At the r2SCAN+D3(BJ)-ATM+SOC level, Ta5W3 (Im-3m) shows a ΔE_f of -0.06 eV atom⁻¹.
According to MACE-MPA-0 (machine-learned potential), Ta2WMo3N4 (P4mm) has a ΔE_f of -0.57 eV atom⁻¹.
According to SevenNet-0 (machine-learned potential), Zr2Ir3In2 (R-3m) has a ΔE_f of -0.63 eV atom⁻¹.
At the PET-OMat-S (machine-learned potential) level, KRb3CdP2 (R3m) shows a ΔE_f of -0.33 eV atom⁻¹.
At the DFT-LDA level, Mn10B4GaGe (I422) (remark: doubtful: it includes the strain energy of another functional's geometry) shows a ΔE_f of -0.19 eV atom⁻¹.
According to r2SCAN+rVV10, MgPb3S3Se (Cm, #8) has a ΔE_f of -0.92 eV atom⁻¹.
In experiments on AgSbTe2 (Fm-3m), the formation enthalpy is -44.5 kJ/mol, or -0.115 eV/atom (298 K, EMF). At the PET-OMat-S (machine-learned potential) level, AgSbTe2 (C2/m) shows a ΔE_f of -0.09 eV atom⁻¹.
At the DFT (r2SCAN) level, ThCr2Si2-type BaRu2As2 (I4/mmm) shows a ΔE_f of -0.82 eV atom⁻¹.
According to DFT (PBEsol), TiVNi2Si2Ge2 (Fmmm, #69) has a ΔE_f of -0.38 eV atom⁻¹.
When NiWO4 (P2/c) is measured, the formation enthalpy is -1128 kJ/mol (298 K). According to DFT (r2SCAN), wolframite NiWO4 (remark: not the ground state) has a ΔE_f of -1.99 eV atom⁻¹.
At the DFT (PBEsol) level, Ca2AgIn intermetallic (Fm-3m, #225) shows a ΔE_f of -0.38 eV atom⁻¹.
According to MACE-MPA-0 (machine-learned potential), a sheet of NiTeS (P3m1) (1 layer) (remark: doubtful: it includes the strain energy of another functional's geometry) has a ΔE_f of -0.20 eV atom⁻¹.
At the hybrid DFT (HSE06) level, cesium magnesium silicide (Cs2MgSi) (Cmcm, #63) shows a ΔE_f of 0.07 eV atom⁻¹.
At the DFT-LDA level, Ba4Ti4P7N (I-42m, #121) (remark: doubtful: it includes the strain energy of another functional's geometry) shows a ΔE_f of -1.18 eV atom⁻¹.
At the PET-MAD-S 1.6 (machine-learned potential) level, zirconium carbide (Zr6C5) (C2/m, #12) shows a ΔE_f of -1.04 eV atom⁻¹.
According to DFT (r2SCAN), CoCuInBi (Pmn21) has a ΔE_f of 0.25 eV atom⁻¹.